Relaxed structures from a DFT study of Ga on Si's site at the Si core of the basal 90° Shockley partial in SiC (P63mc)

They can include metastable forms and reference structures, such as a clean host or a free molecule. Learned potentials proposed many of the starting structures, and made any amorphous part.

The defect in the dipole's cell (C448GaSi447, charge -1), relaxed in r2SCAN:
896
Lattice="19.5304 -20.1947 -1.4829 17.7455 20.1947 1.5496 0 0 12.3107" pbc="T T T"
C 7.013 -2.979 -0.085
C 28.09 -2.632 -0.085
Si 5.335 -2.253 -0.105
C 19.108 -17.969 -0.037
Si 20.903 -17.345 -0.037
C 20.986 -15.451 -0.012
C 15.695 -15.417 -0.016
Si 17.466 -14.799 -0.01
Si 22.777 -14.826 -0.005
C 17.501 -12.905 0.013
C 22.815 -12.921 0.022
Si 15.737 -12.275 0.014
Si 21.042 -12.286 0.02
Si 26.389 -12.311 0.046
C 10.428 -10.415 0.024
C 15.736 -10.395 0.033
C 21.051 -10.391 0.04
Si 13.962 -9.779 0.033
Si 19.271 -9.76 0.041
Si 24.618 -9.746 0.05
C 8.647 -7.951 0.006
Si 10.419 -7.357 0.038
C 31.816 -5.324 0.023
Si 6.935 -4.852 -0.033
Si 28.167 -4.555 0.027
C 33.759 -2.81 -0.02
Si 31.981 -2.157 -0.013
C 26.398 -10.395 0.052
C 13.94 -7.9 0.052
C 19.247 -7.864 0.061
C 24.611 -7.833 0.066
C 29.972 -7.822 0.053
Si 15.695 -7.258 0.061
Si 21.02 -7.23 0.067
Si 26.396 -7.174 0.068
C 10.411 -5.508 0.063
C 15.642 -5.375 0.087
C 20.963 -5.34 0.089
C 26.373 -5.264 0.081
Si 12.138 -4.819 0.086
Si 17.39 -4.727 0.092
Si 22.734 -4.693 0.096
C 12.083 -2.933 0.134
C 17.274 -2.835 0.117
C 22.614 -2.8 0.126
Si 15.48 -2.218 0.127
Si 20.792 -2.188 0.121
Si 26.228 -2.091 0.116
C 20.574 -0.304 0.14
Si 18.77 0.322 0.131
Si 10.32 -2.407 0.158
C 15.254 -0.333 0.154
Si 13.427 0.279 0.2
Si 24.052 0.364 0.196
C 25.841 -0.226 0.299
C 9.898 -0.573 0.453
C 8.31 -0.558 1.1
C 29.657 -0.091 1.288
C 4.44 -2.875 1.446
Si 7.891 -2.391 1.441
Si 2.716 -2.213 1.449
C 2.935 -0.317 1.409
Si 4.761 0.293 1.363
Si 31.424 0.403 1.416
C 4.94 2.184 1.428
Si 6.779 2.769 1.437
Si 18.247 -17.333 1.504
C 23.659 -15.471 1.53
C 18.331 -15.44 1.526
Si 14.834 -14.776 1.526
Si 20.111 -14.812 1.531
C 14.858 -12.892 1.549
Si 7.766 -7.351 1.538
C 7.78 -5.495 1.521
C 31.111 -2.786 1.528
Si 34.675 -2.187 1.523
Ga 29.194 -2.052 1.514
C 34.888 -0.29 1.486
Si 36.686 0.333 1.498
C 31.602 2.295 1.495
Si 33.367 2.889 1.509
Si 28.169 3.021 1.524
C 6.821 4.677 1.494
C 28.178 4.873 1.541
Si 29.949 5.452 1.538
Si 10.428 10.445 1.545
C 15.8 12.31 1.53
C 21.1 12.283 1.533
Si 17.583 12.933 1.527
Si 22.871 12.887 1.535
Si 12.241 12.979 1.527
C 17.646 14.825 1.504
C 22.909 14.764 1.51
Si 14.099 15.489 1.5
Si 19.435 15.453 1.499
C 19.56 17.35 1.467
Si 17.815 17.996 1.467
C 20.152 -12.913 1.555
C 25.488 -12.945 1.577
Si 13.091 -12.272 1.551
Si 18.383 -12.282 1.556
Si 23.712 -12.294 1.567
C 13.087 -10.404 1.568
C 18.388 -10.393 1.576
C 23.723 -10.391 1.584
Si 11.312 -9.807 1.566
Si 16.613 -9.764 1.577
Si 21.941 -9.754 1.584
Si 27.291 -9.741 1.595
C 11.301 -7.944 1.577
C 16.586 -7.875 1.597
C 21.924 -7.852 1.603
C 27.294 -7.817 1.602
Si 13.053 -7.298 1.593
Si 18.35 -7.242 1.603
Si 23.704 -7.209 1.608
Si 29.078 -7.151 1.59
C 13.017 -5.424 1.621
C 18.291 -5.355 1.627
C 23.658 -5.313 1.629
C 29.089 -5.219 1.578
Si 9.542 -4.917 1.603
Si 14.751 -4.752 1.63
Si 20.051 -4.714 1.633
Si 25.443 -4.647 1.632
Si 30.937 -4.642 1.562
C 10.511 2.086 1.649
C 21.249 2.228 1.647
C 26.433 2.384 1.637
Si 12.304 2.771 1.648
Si 17.701 2.837 1.641
Si 22.99 2.873 1.646
C 12.237 4.673 1.605
C 17.614 4.726 1.612
C 22.921 4.759 1.611
Si 8.627 5.29 1.561
Si 14.021 5.333 1.604
Si 19.38 5.364 1.608
Si 24.665 5.428 1.596
C 8.636 7.221 1.555
C 13.992 7.24 1.579
C 19.339 7.258 1.584
C 24.643 7.3 1.578
C 29.954 7.323 1.559
Si 12.203 7.868 1.57
Si 17.558 7.88 1.579
Si 22.869 7.893 1.579
Si 28.179 7.921 1.562
C 12.206 9.779 1.551
C 17.55 9.771 1.557
C 22.856 9.766 1.563
Si 15.776 10.409 1.551
Si 21.088 10.396 1.556
Si 26.397 10.38 1.566
C 9.558 -3.087 1.667
C 14.65 -2.859 1.663
C 19.93 -2.821 1.657
C 25.346 -2.749 1.669
Si 12.867 -2.26 1.683
Si 18.124 -2.202 1.657
Si 23.491 -2.161 1.669
C 17.918 -0.316 1.671
C 23.218 -0.281 1.722
Si 16.106 0.309 1.684
Si 21.421 0.336 1.683
C 15.938 2.202 1.651
C 12.577 -0.377 1.765
Si 10.705 0.187 1.893
Si 26.636 0.529 1.882
Si 7.493 0.208 2.747
Si 28.85 0.552 2.787
C 5.622 -0.359 2.873
C 19.107 -17.969 3.041
Si 20.903 -17.345 3.041
Si 6.935 -4.852 3.045
C 7.013 -2.979 2.993
Si 5.335 -2.253 2.973
Si 31.983 -2.156 3.043
C 32.247 -0.259 2.973
Si 2.075 0.321 2.957
Si 34.038 0.348 3.02
C 7.687 2.106 2.967
C 2.244 2.213 2.98
C 34.211 2.242 3.046
C 29.006 2.406 3.048
Si 4.057 2.827 2.975
Si 30.767 2.944 3.041
Si 5.931 5.334 3.034
C 14.977 14.843 3.044
C 20.291 14.808 3.044
Si 22.07 15.422 3.04
Si 16.778 15.467 3.039
C 16.904 17.364 3.013
C 20.986 -15.451 3.066
C 15.69 -15.424 3.062
Si 17.463 -14.802 3.067
Si 22.777 -14.826 3.073
C 17.5 -12.907 3.09
C 22.815 -12.921 3.1
Si 15.736 -12.276 3.091
Si 21.042 -12.286 3.098
Si 26.389 -12.311 3.123
C 10.428 -10.415 3.102
C 15.735 -10.396 3.111
C 21.051 -10.391 3.118
C 26.398 -10.396 3.13
Si 13.962 -9.779 3.111
Si 19.271 -9.76 3.119
Si 24.617 -9.747 3.127
C 8.647 -7.951 3.083
C 13.94 -7.9 3.13
C 19.247 -7.864 3.139
C 24.61 -7.835 3.143
C 29.972 -7.822 3.129
Si 10.419 -7.357 3.116
Si 15.695 -7.259 3.139
Si 21.02 -7.23 3.145
Si 26.394 -7.176 3.145
C 10.411 -5.508 3.14
C 31.816 -5.322 3.108
Si 28.163 -4.564 3.127
C 33.76 -2.809 3.08
Si 9.545 2.694 3.139
C 9.528 4.628 3.119
C 14.935 4.711 3.15
C 25.546 4.83 3.135
C 30.814 4.821 3.072
Si 11.321 5.299 3.134
Si 16.71 5.354 3.146
Si 22.032 5.38 3.145
Si 27.301 5.466 3.091
C 11.31 7.221 3.111
C 16.671 7.252 3.121
C 21.995 7.267 3.122
C 27.294 7.328 3.1
Si 9.53 7.87 3.095
Si 14.884 7.875 3.115
Si 20.22 7.883 3.119
Si 25.52 7.911 3.112
C 9.536 9.79 3.084
C 14.882 9.773 3.093
C 20.207 9.767 3.098
C 25.51 9.773 3.106
Si 13.104 10.42 3.087
Si 18.438 10.404 3.092
Si 23.737 10.385 3.099
C 13.127 12.329 3.07
C 18.458 12.3 3.07
C 23.739 12.259 3.079
Si 14.918 12.948 3.065
Si 20.234 12.919 3.068
C 15.642 -5.375 3.164
C 20.963 -5.34 3.167
C 26.37 -5.268 3.161
Si 12.138 -4.819 3.163
Si 17.39 -4.727 3.17
Si 22.734 -4.693 3.174
C 12.083 -2.933 3.212
C 17.274 -2.835 3.194
C 22.615 -2.8 3.204
C 28.087 -2.643 3.173
Si 10.32 -2.407 3.235
Si 15.48 -2.218 3.204
Si 20.792 -2.188 3.198
Si 26.225 -2.093 3.227
C 15.254 -0.333 3.232
C 20.574 -0.304 3.218
Si 18.77 0.322 3.208
C 13.245 2.171 3.2
C 18.605 2.215 3.184
C 23.867 2.258 3.191
Si 15.02 2.819 3.185
Si 20.358 2.85 3.181
Si 25.574 2.964 3.173
C 20.275 4.737 3.151
Si 13.427 0.279 3.277
Si 24.053 0.364 3.274
C 25.842 -0.225 3.381
C 9.898 -0.573 3.531
C 8.31 -0.558 4.178
C 29.619 -0.197 4.374
Si 4.761 0.293 4.441
C 4.44 -2.875 4.524
Si 7.891 -2.391 4.519
Si 2.716 -2.213 4.527
C 2.935 -0.318 4.487
Si 31.41 0.379 4.494
C 4.941 2.184 4.506
Si 6.779 2.769 4.515
C 19.56 17.35 4.546
Si 17.815 17.996 4.547
C 18.012 19.892 4.519
Si 18.245 -17.334 4.582
C 23.659 -15.471 4.608
C 18.33 -15.441 4.603
Si 14.833 -14.778 4.604
Si 20.11 -14.812 4.608
C 14.857 -12.893 4.627
C 20.151 -12.913 4.632
Si 13.091 -12.272 4.628
Si 18.383 -12.283 4.633
Si 23.712 -12.294 4.645
C 13.087 -10.405 4.646
Si 11.313 -9.807 4.643
Si 7.766 -7.351 4.616
C 7.78 -5.495 4.598
Si 30.921 -4.658 4.637
C 30.995 -2.759 4.601
Si 34.679 -2.185 4.604
Si 29.185 -2.06 4.576
C 34.887 -0.29 4.565
Si 36.686 0.333 4.576
C 31.587 2.275 4.573
Si 33.36 2.88 4.586
Si 28.168 3.022 4.602
C 6.821 4.677 4.571
C 28.177 4.873 4.62
Si 8.627 5.29 4.639
Si 29.948 5.451 4.616
C 8.636 7.221 4.633
C 29.954 7.322 4.637
Si 12.204 7.868 4.648
Si 28.179 7.921 4.64
C 12.206 9.779 4.629
C 17.55 9.771 4.635
C 22.856 9.766 4.64
Si 10.428 10.445 4.621
Si 15.776 10.409 4.629
Si 21.088 10.396 4.634
Si 26.397 10.38 4.643
C 15.8 12.31 4.607
C 21.1 12.283 4.611
Si 17.583 12.933 4.605
Si 22.871 12.887 4.612
Si 12.241 12.979 4.607
C 17.646 14.825 4.582
C 22.909 14.764 4.588
Si 14.099 15.49 4.582
Si 19.435 15.453 4.577
C 25.488 -12.944 4.655
C 18.387 -10.394 4.653
C 23.724 -10.39 4.662
Si 16.612 -9.765 4.654
Si 21.941 -9.754 4.662
Si 27.29 -9.743 4.673
C 11.301 -7.944 4.655
C 16.586 -7.875 4.675
C 21.924 -7.852 4.681
C 27.294 -7.819 4.68
Si 13.053 -7.298 4.671
Si 18.35 -7.243 4.681
Si 23.704 -7.209 4.685
Si 29.079 -7.166 4.669
C 13.017 -5.424 4.698
C 18.291 -5.355 4.704
C 23.657 -5.313 4.708
C 29.091 -5.243 4.659
Si 9.542 -4.917 4.68
Si 14.75 -4.752 4.708
Si 20.051 -4.714 4.71
Si 25.439 -4.645 4.71
C 9.558 -3.087 4.745
C 14.65 -2.859 4.74
C 19.929 -2.821 4.734
Si 18.124 -2.201 4.735
C 17.918 -0.316 4.749
C 10.511 2.086 4.727
C 15.938 2.202 4.729
C 21.248 2.229 4.725
C 26.431 2.389 4.716
Si 12.304 2.771 4.726
Si 17.701 2.837 4.719
Si 22.989 2.874 4.723
C 12.237 4.673 4.683
C 17.614 4.726 4.69
C 22.921 4.76 4.688
Si 14.021 5.333 4.682
Si 19.38 5.364 4.685
Si 24.665 5.428 4.673
C 13.992 7.24 4.657
C 19.339 7.258 4.661
C 24.642 7.3 4.655
Si 17.558 7.88 4.657
Si 22.869 7.893 4.657
C 25.327 -2.748 4.758
Si 12.867 -2.26 4.76
Si 23.481 -2.16 4.752
C 12.577 -0.377 4.843
C 23.215 -0.28 4.8
Si 16.106 0.309 4.761
Si 21.419 0.337 4.761
Si 10.705 0.187 4.97
Si 26.626 0.539 4.959
Si 7.493 0.208 5.824
Si 28.835 0.544 5.878
C 5.623 -0.359 5.951
Si 2.075 0.321 6.035
C 7.687 2.106 6.045
C 19.106 -17.97 6.118
Si 20.902 -17.346 6.118
C 20.985 -15.451 6.143
C 15.69 -15.424 6.139
Si 17.462 -14.802 6.145
Si 6.935 -4.853 6.122
C 7.013 -2.979 6.07
C 33.738 -2.81 6.146
Si 5.335 -2.253 6.051
Si 31.962 -2.152 6.126
C 32.239 -0.263 6.052
Si 34.036 0.347 6.097
C 2.244 2.213 6.058
C 34.207 2.24 6.123
C 29.009 2.395 6.119
Si 4.057 2.827 6.053
Si 30.767 2.94 6.119
C 30.813 4.817 6.149
Si 5.931 5.334 6.111
C 13.128 12.327 6.148
C 18.458 12.299 6.147
Si 14.919 12.947 6.143
Si 20.234 12.919 6.145
C 14.979 14.841 6.123
C 20.291 14.808 6.121
Si 22.071 15.422 6.118
Si 16.779 15.467 6.118
C 16.906 17.364 6.094
Si 22.777 -14.826 6.151
C 17.499 -12.908 6.168
C 22.815 -12.921 6.178
Si 15.736 -12.277 6.169
Si 21.041 -12.286 6.176
Si 26.389 -12.312 6.201
C 10.428 -10.414 6.179
C 15.735 -10.396 6.188
C 21.051 -10.391 6.196
C 26.398 -10.396 6.208
Si 13.962 -9.779 6.189
Si 19.271 -9.76 6.196
Si 24.619 -9.746 6.205
C 8.647 -7.951 6.161
C 13.939 -7.9 6.207
C 19.247 -7.864 6.217
C 24.613 -7.831 6.221
C 29.973 -7.827 6.208
Si 10.419 -7.357 6.193
Si 15.695 -7.259 6.217
Si 21.02 -7.23 6.223
Si 26.399 -7.174 6.222
C 10.411 -5.508 6.218
C 15.642 -5.375 6.242
C 20.962 -5.34 6.245
C 26.38 -5.256 6.238
C 31.813 -5.316 6.182
Si 12.138 -4.819 6.241
Si 17.389 -4.727 6.247
Si 28.18 -4.571 6.193
C 28.167 -2.6 6.174
Si 9.545 2.694 6.217
C 9.528 4.628 6.196
C 14.935 4.71 6.227
C 20.275 4.737 6.229
C 25.545 4.832 6.214
Si 11.321 5.299 6.211
Si 16.71 5.354 6.223
Si 22.031 5.38 6.223
Si 27.3 5.466 6.168
C 11.31 7.221 6.189
C 16.671 7.252 6.199
C 21.995 7.267 6.199
C 27.294 7.328 6.178
Si 9.531 7.869 6.172
Si 14.885 7.874 6.193
Si 20.22 7.883 6.197
Si 25.519 7.911 6.19
C 9.536 9.79 6.161
C 14.882 9.772 6.171
C 20.207 9.767 6.176
C 25.51 9.773 6.183
Si 13.104 10.419 6.165
Si 18.438 10.404 6.17
Si 23.737 10.385 6.176
C 23.739 12.259 6.156
Si 22.733 -4.693 6.252
C 12.083 -2.933 6.289
C 17.273 -2.835 6.272
C 22.609 -2.8 6.285
Si 10.32 -2.407 6.313
Si 15.48 -2.218 6.282
Si 20.788 -2.188 6.277
Si 26.222 -2.079 6.29
C 15.253 -0.333 6.309
C 20.573 -0.304 6.296
Si 18.769 0.322 6.286
C 13.245 2.171 6.278
C 18.604 2.215 6.262
C 23.866 2.259 6.269
Si 15.019 2.819 6.263
Si 20.358 2.85 6.258
Si 25.572 2.967 6.252
Si 13.427 0.279 6.355
Si 24.048 0.366 6.352
C 25.84 -0.22 6.457
C 9.898 -0.573 6.608
C 8.31 -0.558 7.255
C 29.622 -0.193 7.457
Si 4.761 0.293 7.518
C 4.441 -2.875 7.602
Si 7.891 -2.391 7.596
Si 2.717 -2.214 7.604
C 2.936 -0.318 7.564
C 34.883 -0.291 7.641
Si 31.411 0.383 7.578
C 4.941 2.184 7.583
Si 6.779 2.769 7.593
C 6.821 4.677 7.649
C 19.56 17.349 7.624
Si 17.815 17.996 7.625
C 18.012 19.892 7.597
Si 18.245 -17.334 7.66
C 23.659 -15.471 7.685
C 18.33 -15.441 7.681
Si 14.833 -14.778 7.682
Si 20.111 -14.812 7.686
C 14.857 -12.893 7.704
C 20.151 -12.913 7.71
C 25.488 -12.945 7.732
Si 13.091 -12.272 7.706
Si 18.383 -12.283 7.711
Si 23.712 -12.294 7.722
C 13.087 -10.405 7.723
C 18.387 -10.394 7.731
C 23.724 -10.389 7.739
Si 11.312 -9.807 7.721
Si 16.612 -9.765 7.732
Si 21.941 -9.754 7.739
C 11.301 -7.944 7.733
Si 7.766 -7.351 7.693
Si 13.053 -7.298 7.748
Si 29.08 -7.167 7.746
C 7.78 -5.495 7.676
C 29.092 -5.237 7.733
Si 30.923 -4.657 7.718
C 30.999 -2.758 7.685
Si 34.667 -2.186 7.679
Si 29.204 -2.051 7.659
Si 36.685 0.332 7.653
C 31.588 2.275 7.651
Si 33.36 2.88 7.665
Si 28.167 3.018 7.678
C 28.178 4.87 7.695
Si 8.627 5.29 7.716
Si 29.948 5.449 7.693
C 8.636 7.22 7.711
C 13.992 7.24 7.735
C 19.339 7.258 7.739
C 24.642 7.301 7.733
C 29.954 7.321 7.714
Si 12.204 7.867 7.725
Si 17.559 7.88 7.734
Si 22.869 7.893 7.735
Si 28.179 7.922 7.717
C 12.206 9.778 7.706
C 17.551 9.771 7.712
C 22.856 9.766 7.718
Si 10.429 10.441 7.7
Si 15.776 10.409 7.706
Si 21.088 10.396 7.711
Si 26.397 10.38 7.721
C 15.801 12.309 7.685
C 21.1 12.283 7.689
Si 17.584 12.932 7.682
Si 22.871 12.887 7.69
Si 12.241 12.978 7.683
C 17.647 14.824 7.66
C 22.909 14.764 7.666
Si 14.098 15.487 7.657
Si 19.436 15.452 7.655
Si 27.291 -9.744 7.75
C 16.586 -7.875 7.752
C 21.925 -7.851 7.758
C 27.295 -7.818 7.758
Si 18.35 -7.243 7.759
Si 23.705 -7.208 7.763
C 13.017 -5.424 7.776
C 18.29 -5.355 7.782
C 23.66 -5.31 7.784
Si 9.542 -4.917 7.758
Si 14.75 -4.752 7.786
Si 20.05 -4.714 7.788
Si 25.443 -4.643 7.788
C 9.558 -3.087 7.823
C 14.65 -2.859 7.818
C 19.926 -2.821 7.812
C 25.343 -2.745 7.826
Si 12.867 -2.26 7.838
Si 18.122 -2.201 7.812
Si 23.482 -2.158 7.826
C 17.917 -0.316 7.827
Si 16.105 0.309 7.839
Si 21.419 0.337 7.839
C 10.511 2.086 7.804
C 15.937 2.202 7.807
C 21.248 2.229 7.802
C 26.431 2.39 7.793
Si 12.304 2.771 7.804
Si 17.701 2.837 7.797
Si 22.988 2.874 7.801
C 12.237 4.673 7.76
C 17.614 4.726 7.767
C 22.92 4.76 7.766
Si 14.021 5.333 7.759
Si 19.38 5.364 7.763
Si 24.664 5.429 7.751
C 12.577 -0.377 7.921
C 23.217 -0.279 7.878
Si 10.705 0.187 8.048
Si 26.626 0.542 8.039
Si 7.493 0.208 8.902
C 5.623 -0.359 9.029
Si 28.836 0.546 8.964
C 7.013 -2.979 9.148
Si 5.335 -2.253 9.128
C 32.239 -0.263 9.131
Si 2.076 0.321 9.111
C 7.687 2.106 9.122
C 2.244 2.213 9.135
Si 4.057 2.827 9.13
C 19.108 -17.969 9.195
Si 20.903 -17.345 9.195
C 20.986 -15.451 9.221
C 15.691 -15.423 9.217
Si 17.463 -14.802 9.223
Si 22.777 -14.826 9.228
C 17.5 -12.907 9.245
Si 15.736 -12.276 9.246
C 8.647 -7.951 9.238
Si 6.935 -4.853 9.2
C 33.738 -2.81 9.225
C 28.169 -2.599 9.222
Si 31.961 -2.151 9.216
Si 34.036 0.347 9.176
C 34.208 2.24 9.201
C 29.008 2.397 9.195
Si 30.768 2.941 9.199
C 30.813 4.818 9.226
Si 5.931 5.334 9.189
Si 27.299 5.469 9.243
C 9.536 9.789 9.239
C 14.882 9.772 9.249
Si 13.104 10.419 9.242
Si 18.438 10.404 9.247
C 13.127 12.329 9.225
C 18.459 12.299 9.225
C 23.739 12.259 9.234
Si 14.919 12.947 9.221
Si 20.234 12.918 9.223
C 14.977 14.842 9.2
C 20.291 14.807 9.199
Si 22.071 15.422 9.195
Si 16.778 15.466 9.195
C 16.898 17.364 9.168
C 22.815 -12.921 9.255
Si 21.042 -12.286 9.253
Si 26.389 -12.312 9.279
C 10.428 -10.415 9.257
C 15.735 -10.395 9.266
C 21.051 -10.391 9.273
C 26.398 -10.396 9.285
Si 13.962 -9.779 9.266
Si 19.271 -9.76 9.274
Si 24.619 -9.745 9.283
C 13.939 -7.9 9.285
C 19.247 -7.864 9.294
C 24.613 -7.83 9.299
C 29.973 -7.826 9.285
Si 10.419 -7.357 9.271
Si 15.694 -7.259 9.294
Si 21.02 -7.23 9.3
Si 26.399 -7.173 9.301
C 10.411 -5.508 9.295
C 15.642 -5.375 9.32
C 20.962 -5.34 9.322
C 26.38 -5.255 9.315
C 31.813 -5.316 9.26
Si 12.138 -4.819 9.319
Si 17.389 -4.727 9.325
Si 22.733 -4.693 9.329
Si 28.181 -4.57 9.271
C 18.604 2.215 9.34
C 23.866 2.259 9.346
Si 9.545 2.694 9.295
Si 15.02 2.819 9.34
Si 20.358 2.85 9.336
Si 25.571 2.968 9.331
C 9.528 4.627 9.274
C 14.935 4.71 9.305
C 20.275 4.737 9.307
C 25.545 4.832 9.29
Si 11.321 5.299 9.289
Si 16.71 5.354 9.301
Si 22.031 5.38 9.301
C 11.31 7.221 9.266
C 16.671 7.252 9.276
C 21.995 7.267 9.277
C 27.293 7.33 9.253
Si 9.53 7.868 9.25
Si 14.884 7.874 9.27
Si 20.22 7.883 9.274
Si 25.519 7.912 9.267
C 20.207 9.767 9.254
C 25.51 9.774 9.261
Si 23.737 10.385 9.254
C 12.083 -2.933 9.367
C 17.273 -2.835 9.35
C 22.608 -2.8 9.357
Si 10.32 -2.407 9.39
Si 15.48 -2.218 9.36
Si 20.788 -2.188 9.353
Si 26.222 -2.078 9.367
C 15.253 -0.333 9.387
C 20.572 -0.304 9.373
Si 13.427 0.279 9.433
Si 18.769 0.322 9.364
Si 24.05 0.367 9.431
C 13.245 2.171 9.356
C 25.844 -0.219 9.537
C 9.898 -0.573 9.686
C 8.31 -0.558 10.333
C 29.618 -0.194 10.538
C 2.935 -0.318 10.642
Si 4.761 0.293 10.596
Si 18.247 -17.333 10.737
C 4.44 -2.875 10.679
Si 7.891 -2.391 10.674
Si 2.716 -2.213 10.681
Si 29.182 -2.058 10.743
C 34.89 -0.29 10.716
Si 36.687 0.333 10.729
Si 31.412 0.379 10.661
C 4.941 2.184 10.661
C 31.588 2.275 10.73
Si 6.779 2.769 10.67
Si 33.361 2.88 10.744
C 6.821 4.677 10.727
C 17.647 14.824 10.737
C 22.91 14.764 10.743
Si 14.098 15.487 10.736
Si 19.436 15.452 10.732
C 19.56 17.349 10.699
Si 17.815 17.995 10.7
C 18.013 19.892 10.673
C 23.659 -15.471 10.763
C 18.331 -15.44 10.758
Si 14.835 -14.774 10.76
Si 20.111 -14.812 10.763
C 14.858 -12.89 10.782
C 20.152 -12.913 10.787
C 25.488 -12.944 10.81
Si 13.091 -12.272 10.784
Si 18.383 -12.282 10.788
Si 23.712 -12.294 10.8
C 13.087 -10.404 10.801
C 18.388 -10.393 10.808
C 23.724 -10.39 10.816
Si 11.312 -9.807 10.799
Si 16.613 -9.764 10.809
Si 21.941 -9.754 10.816
Si 27.291 -9.743 10.828
C 11.301 -7.944 10.81
C 16.586 -7.875 10.83
C 21.924 -7.852 10.835
C 27.294 -7.818 10.835
Si 7.766 -7.351 10.771
Si 13.053 -7.298 10.826
Si 18.35 -7.242 10.836
Si 23.704 -7.209 10.841
Si 29.079 -7.164 10.823
C 7.78 -5.495 10.754
C 29.092 -5.24 10.808
Si 9.542 -4.917 10.836
Si 30.921 -4.656 10.8
C 30.994 -2.757 10.768
Si 34.678 -2.186 10.754
Si 28.166 3.029 10.754
C 12.237 4.673 10.838
C 17.614 4.726 10.845
C 22.921 4.76 10.844
C 28.176 4.878 10.769
Si 8.627 5.29 10.794
Si 14.021 5.333 10.837
Si 19.38 5.364 10.841
Si 24.665 5.429 10.829
Si 29.948 5.453 10.77
C 8.636 7.221 10.789
C 13.992 7.24 10.812
C 19.339 7.257 10.817
C 24.643 7.301 10.811
C 29.954 7.323 10.791
Si 12.204 7.867 10.803
Si 17.559 7.88 10.812
Si 22.869 7.893 10.812
Si 28.179 7.921 10.795
C 12.206 9.778 10.784
C 17.551 9.771 10.79
C 22.856 9.766 10.796
Si 10.429 10.442 10.777
Si 15.776 10.409 10.784
Si 21.088 10.396 10.789
Si 26.397 10.38 10.799
C 15.801 12.309 10.762
C 21.1 12.283 10.767
Si 17.584 12.932 10.76
Si 22.871 12.887 10.768
Si 12.241 12.978 10.762
C 13.017 -5.424 10.854
C 18.291 -5.355 10.859
C 23.657 -5.313 10.861
Si 14.75 -4.752 10.863
Si 20.051 -4.714 10.866
Si 25.439 -4.644 10.866
C 9.558 -3.087 10.9
C 14.65 -2.859 10.896
C 19.929 -2.821 10.89
C 25.323 -2.747 10.893
Si 12.867 -2.26 10.916
Si 18.124 -2.201 10.89
Si 23.479 -2.16 10.899
C 17.918 -0.316 10.904
Si 16.106 0.309 10.917
Si 21.419 0.337 10.916
C 10.511 2.086 10.882
C 15.937 2.202 10.884
C 21.248 2.229 10.88
C 26.431 2.392 10.87
Si 12.304 2.771 10.881
Si 17.701 2.837 10.874
Si 22.989 2.874 10.88
C 12.577 -0.377 10.998
C 23.215 -0.28 10.954
Si 10.705 0.187 11.126
Si 26.634 0.543 11.123
Si 7.493 0.208 11.98
Si 28.851 0.569 12.048
C 5.622 -0.359 12.106
C 32.253 -0.262 12.206
Si 2.075 0.321 12.189
C 7.687 2.106 12.2
C 2.244 2.213 12.213
Si 4.057 2.827 12.208
C 16.906 17.363 12.242
Si 34.041 0.347 12.251
C 34.212 2.241 12.279
C 29.008 2.423 12.264
Si 30.77 2.95 12.276
C 30.815 4.825 12.303
Si 5.931 5.334 12.267
Si 27.301 5.467 12.323
C 11.31 7.221 12.344
C 27.294 7.329 12.332
Si 9.531 7.869 12.328
Si 14.885 7.874 12.348
Si 25.519 7.911 12.345
C 9.536 9.79 12.317
C 14.882 9.772 12.326
C 20.207 9.767 12.331
C 25.51 9.773 12.339
Si 13.104 10.419 12.32
Si 18.438 10.404 12.325
Si 23.737 10.385 12.332
C 13.128 12.327 12.302
C 18.458 12.299 12.303
C 23.739 12.259 12.312
Si 14.919 12.946 12.298
Si 20.234 12.919 12.301
C 14.979 14.84 12.276
C 20.291 14.807 12.276
Si 22.071 15.422 12.273
Si 16.779 15.466 12.271
C 13.245 2.171 12.433
C 18.605 2.215 12.417
C 23.867 2.258 12.424
Si 9.545 2.694 12.372
Si 15.02 2.819 12.418
Si 20.358 2.85 12.414
Si 25.573 2.966 12.409
C 9.528 4.628 12.352
C 14.935 4.71 12.383
C 20.275 4.737 12.385
C 25.546 4.831 12.369
Si 11.321 5.299 12.367
Si 16.71 5.354 12.379
Si 22.032 5.38 12.379
C 16.671 7.252 12.354
C 21.995 7.267 12.355
Si 20.22 7.883 12.352
C 18.012 19.892 13.751
